{"compound": "Cl substituting for Si at the metastable form of the coincidence interface of C54 TiSi2(001) with N-terminated TiN(111)", "system": "energetically most stable site, solute density 1 per 1.38 nm², commensurate at 7:19 surface cells, rotated through 4.2°, TiN lattice strained by -3.1% and -3.6%, axes labelled so a < b < c", "method": "DFT-r2SCAN", "remark": "an idealized interface, with no sites tried inside the TiN; the clean interface may be only metastable", "shortest Cl-Ti distance from the solute [Å]": 2.57, "shortest Cl-Si distance from the solute [Å]": 2.87, "shortest Cl-N distance from the solute [Å]": 3.46, "Bader charge of the Cl solute [e]": -0.75, "Voronoi volume of the Cl solute [Å³]": 19.0}